Simulation summary

[r2SCAN] amorphous gallium zinc oxide with an atomic Ga:Zn ratio of 1:1, O atom (bonded to 1 Ga and 3 Zn; 3.43 Å from the defect) at an O vacancy (charge 0; the missing O was bonded to 2 Ga and 1 Zn; nearest metals Ga at 1.2 Å, Ga at 1.6 Å, Zn at 2.1 Å, Zn at 2.8 Å and Ga at 3.2 Å) (remark: such values missed their lab check; a learned potential made the glass): ¹⁷O quadrupole coupling C_Q (eQV_zz/h) = 2.15 MHz, ηQ = 0.78
[ωB97M-V//r²SCAN+rVV10] bare tetragonal SrTiO3(001), SrO-ended, etch step CH2F2(g) → CH2F (on 1 O and 1 Sr) + F (on 2 Sr), with the surface's Ti-O and Sr-O parted (CH2F2 breaking its C-F bond), 1.21 nm² cell (remark: not checked against measurements): reactant adsorption energy before reaction (negative means binding) = -0.54 eV, reaction energy from the separated reactants to the product = -2.33 eV
[HSE06] wurtzite aluminum nitride, Be-Be pair (BeAl–BeAl), charge -1, spin 1/2, about Cs symmetry, nucleus: Be with 4 N at 1.77 to 1.84 Å, part of the defect, 1.77 Å from the atom with the most spin: smallest-magnitude principal ⁹Be hyperfine value = 2.20 MHz, intermediate-magnitude principal ⁹Be hyperfine value = 5.01 MHz, largest-magnitude principal ⁹Be hyperfine value = 5.63 MHz
[binary-encounter-Bethe (BEB) theory on G0W0 levels//ωB97X-D3(BJ)] gaseous Si(NHtBu)2, name: bis(tert-butylamido)silicon (remark: not checked against measurements): peak position of the electron-impact ionization cross section = 70 eV